Calculated properties

amorphous HfO₂ with 6.7 OH/nm², reaction O-H* + Y(MeCp)3 → O-Y(MeCp)2* + MeCpH (Y(MeCp)3 = tris(methylcyclopentadienyl)yttrium), supercell area of 1.19 nm² by HSE06-D3(BJ)//r²SCAN+rVV10 (remark: r2SCAN+rVV10 missed its lab check on barriers; a lower path may exist; crowded by its periodic images; one patch of a glass that a learned potential made) → transition-state energy relative to the adsorbed state 0.67 eV
pristine TiN(100), tris(methylcyclopentadienyl)yttrium adsorbed on a full inhibitor layer of butanethiol (bound by BuSH → C4H9S* + ½ H2; 5.6 per nm²), less one molecule per cell,, supercell area of 1.78 nm² by r²SCAN+rVV10 (remark: its electronic state is in doubt; the reference layer relaxed to a lower form) → nearest molecule-to-inhibitor H-H distance 2.24 angstrom, z(Y, precursor) − z(top heavy atom, undisturbed layer) 3.8 angstrom, net molecular charge in the adsorbed state (Bader partitioning) 0.01 e
amorphous SiO₂ with 4.1 OH/nm², reaction O-H* + Ni(dmap)2 → O-Ni(dmap)* + Hdmap (Ni(dmap)2 = bis(1-dimethylamino-2-propoxo)nickel), supercell area of 1.45 nm² by r²SCAN+rVV10 (remark: a structure isn't fully relaxed; an unconfirmed saddle; its electronic state is in doubt; one patch of a glass that a learned potential made; the slab has a lower form) → d_TS(H–O) of the bond formed in the reaction 1.40 angstrom, d_TS(Ni–O) of the bond formed in the reaction 2.52 angstrom, O–H separation at the saddle point for the bond that breaks 1.06 angstrom, Ni–O separation at the saddle point for the bond that breaks 1.96 angstrom, Ni–N separation at the saddle point for the bond that breaks 2.10 angstrom, lower bound for the imaginary normal-mode frequency of the first-order saddle point 156 1/cm
bare W(110), reaction [C4H9S]* + AlEt3 → Et* + [C4H9S]AlEt2 (AlEt3 = triethylaluminium) at a full inhibitor layer of butanethiol (bound by BuSH → C4H9S* + ½ H2; 6.1 per nm²), less one molecule per cell,, 1.48 nm² cell by r²SCAN+rVV10 (remark: not checked against measurements; from a constrained structure, not a true saddle; the reference layer relaxed to a lower form) → saddle-point energy relative to the isolated reactants 0.51 eV, transition-state energy relative to the adsorbed state 1.11 eV